{"formula": "regular O atom near the interface of Al2O3 on cation-terminated In0.5Ga0.5As(001)", "case": "0.6 Å into the amorphous Al2O3 from interface 1, the upper cation-terminated (001) face of In0.5Ga0.5As against Al2O3, total charge +1, reaction: H in a bond of the channel → H on the interface's O", "xc": "r2SCAN + transition-state theory with a kT/h prefactor", "remark": "one path at one site in one model; the bonds that change differ from those named; not checked against measurements", "log10 of the zero-point-corrected reverse rate per second (at 125 °C)": 3.3, "log10 of the zero-point-corrected reverse rate per second (at 400 °C)": 7.4}
{"formula": "SiO2 on pseudomorphic Si0.5Ge0.5(001) with the in-plane lattice constant of Si", "case": "Si dangling bond (backed by two Si and one Ge, a centre of the Pb family) near the interface, 0.9 Å into the Si0.5Ge0.5 from interface 1, total charge 0, reaction: Si• + H2O → Si-OH + H", "xc": "HSE06 + transition-state theory with a kT/h prefactor", "remark": "one path at one site in one model; the bonds that change differ from those named; the released atom ends up bonded, not free; may include a change elsewhere in the stack; not checked against measurements", "log10 of the zero-point-corrected reverse rate per second (at 125 °C)": -0.5, "log10 of the zero-point-corrected reverse rate per second (at 400 °C)": 5.2}
{"formula": "interface between Si4O5N2 and Si(001)", "case": "Si dangling bond (backed by three Si, a model of the Pb1 centre) near the interface, 1.0 Å into the Si from interface 2, total charge +1, reaction: Si-H → H in one of that atom's back bonds", "xc": "r2SCAN + transition-state theory with a kT/h prefactor", "remark": "one path at one site in one model; the bonds that change differ from those named; the same calculation in HSE06 missed its lab check", "log10 of the zero-point-corrected reverse rate per second (at 125 °C)": 8.4, "log10 of the zero-point-corrected reverse rate per second (at 400 °C)": 10.5}